Simulation summary

[r2SCAN] VMoN2 (P-3m1), (10-10) surface, 9.6 Å film: work function = 4.31 eV
[PBEsol] rhombohedral NbTaLi₂O₆ (R3): E_mix (ref. LiTaO₃ and LiNbO₃, both R3c) = 1.792 meV atom⁻¹